When C22H12Te4 (P-1) is calculated with PBEsol+D3(BJ) (remark: doubtful), the hole mass (harmonic mean over directions) is 2.428 m_e.
When KO (Cmce) (-0.75% axial strain in the [100] direction) is calculated with LDA (remark: doubtful), the hole mass (harmonic mean over directions) is 3.528 m_e.
We ran HSE06+D3 on In2Si4O11 (P-1) (remark: doubtful) and found that its hole mass (harmonic mean over directions) is 6.160 m_e.
When Xe (Im-3m) is calculated with rVV10 (remark: doubtful), the hole mass (harmonic mean over directions) is 1.179 m_e.
We ran HSE12s on PbZn3S2Se2 (Pmm2) (remark: doubtful) and found that its hole mass (harmonic mean over directions) is 0.409 m_e.
We ran r2SCAN on KHBr2 (I4/mcm) and found that its hole mass (harmonic mean over directions) is 1.068 m_e.
When In4AlP3Sb2 (Imm2) (at 4 GPa) is calculated with PBEsol (remark: doubtful: the gap is so narrow that the bands may be inverted), the hole mass (harmonic mean over directions) is 0.096 m_e.
We ran WC on RbBaHgBi (F-43m) and found that its hole mass (harmonic mean over directions) is 0.367 m_e.
We ran r2SCAN on La2Si2O7 (Fd-3m) (remark: doubtful) and found that its hole mass (harmonic mean over directions) is 0.824 m_e.
When C16H12O2S9 (P-1) is calculated with LDA, the hole mass (harmonic mean over directions) is 3.517 m_e.
When AuInGeSe2S2 (C2) (-0.8% uniaxial strain along [100]) is calculated with mTASK (remark: doubtful), the hole mass (harmonic mean over directions) is 1.549 m_e.
We ran r2SCAN-L on 2H-InAgO2 (P63/mmc) (remark: doubtful) and found that its hole mass (harmonic mean over directions) is 2.699 m_e.
We ran LDA on Ca2HfS4 (Pbam) (cell parameters taken from Sr2HfS4) and found that its hole mass (harmonic mean over directions) is 0.647 m_e.
We ran HSE06+D3 on C28H10F8S4 (P21/c) (remark: doubtful) and found that its hole mass (harmonic mean over directions) is 2.020 m_e.
When K5AgO2Se (P4/mmm) is calculated with r2SCAN+rVV10 (remark: doubtful), the hole mass (harmonic mean over directions) is 2.194 m_e.
When Ag2CdSiSe3Te (Cm) (P = 0.5 GPa) is calculated with r2SCAN-L, the hole mass (harmonic mean over directions) is 0.913 m_e.
We ran LDA on C8H6I4 (P-1) and found that its hole mass (harmonic mean over directions) is 1.194 m_e.
When C8H7IO2Ru (P-1) is calculated with HSE06+D3(BJ) (remark: doubtful), the hole mass (harmonic mean over directions) is 8.752 m_e.
We ran AM05 on GaBN2 (R3m) and found that its hole mass (harmonic mean over directions) is 0.580 m_e.
When ScGaAlN3 (P3m1) is calculated with PBEsol, the hole mass (harmonic mean over directions) is 0.669 m_e, the shear modulus (Hill average) is 142.6 GPa, the Young's modulus (Hill average) is 354.9 GPa, the elastic constant C11 is 469.2 GPa and the elastic constant C12 is 131.7 GPa.
We ran r2SCAN+D3(BJ) on TiSnPtS6 (R3) (+1% biaxial strain in the (0001) plane) and found that its hole mass (harmonic mean over directions) is 0.936 m_e, its energy relative to the unstrained cell is 1.807 meV/atom and its mean in-plane stress, positive in tension is 1.478 GPa.
We ran LDA on Cs2Hg2Br2I3Cl (Pm) (-0.8% axial strain in the [001] direction) (remark: doubtful) and found that its hole mass (harmonic mean over directions) is 1.747 m_e.
When Mg2Cd2S3Se (R3m) (cell parameters taken from Mg2Zn2S3Se) is calculated with r2SCAN, the hole mass (harmonic mean over directions) is 0.537 m_e and the median energy of the optical transitions is 7.183 eV.
We ran r2SCAN on Ag3AsS4 (Pmn21) and found that its hole mass (harmonic mean over directions) is 0.632 m_e.
We ran BEEF-vdW on Ba2LaTaO6 (R-3) (+1.5% axial strain in the [1-100] direction) (remark: doubtful) and found that its hole mass (harmonic mean over directions) is 2.015 m_e.
We ran r2SCAN on Y2CuAgO4 (P-6m2) (remark: doubtful) and found that its hole mass (harmonic mean over directions) is 4.003 m_e.
We ran HSE06 on Rb3AlF6 (I4/mmm) (remark: doubtful) and found that its hole mass (harmonic mean over directions) is 7.457 m_e.
When Ca2ZrO4 (I4/mmm) is calculated with LAK, the hole mass (harmonic mean over directions) is 1.438 m_e.
We ran r2SCAN on AgZnGaS3 (Cm) (+2% biaxial strain in the (001) plane) (remark: doubtful) and found that its hole mass (harmonic mean over directions) is 1.265 m_e.
We ran GLLB-SC on BiAlB2O6 (C2) (+3.38% [100]/[010] shear strain) (remark: doubtful) and found that its hole mass (harmonic mean over directions) is 2.524 m_e.
We ran r2SCAN+D3(BJ) on C6H6N4O2 (P-1) (+2% biaxial strain in the (100) plane) (remark: doubtful) and found that its hole mass (harmonic mean over directions) is 5.142 m_e.
We ran r2SCAN+rVV10 on 1T-HfSe2 (P-3m1) (+4.5% uniaxial strain along [1-100], other dimensions held) and found that its hole mass (harmonic mean over directions) is 0.600 m_e, its energy relative to the unstrained cell is 18.68 meV/atom and its uniaxial stress, positive in tension is 5.178 GPa.